Simulation summary

At the DFT-PBEsol level, a neutral O vacancy defect (site 4 of 5) in ordered Mg0.2Zn0.8O [R3m] (30-atom cell, μi = μi(pure element)) shows a defect formation energy of 5.41 eV.

At the DFT-PBE level, the FeB-type HfSi (100) surface [Pnma] (t_film = 10.2 Å) shows a WF of 2.79 eV.

At the EAM (force field) level, Co3Pd4 [C2/m] shows a volume per atom of 13.4 Å³ per atom.

According to DFT-PBEsol, a (010) slab of ordered W0.5Mo0.5Si2 (thickness ≈ 8 Å, indexed as {001} in the underlying tetragonal cell, Ge substituted for the outermost Si) has a WF of 4.46 eV.